Computed values

cubic Ta₃Ir [#223] | MACE-MPA-0 (machine-learned potential) | volume 17.0 Å³/atom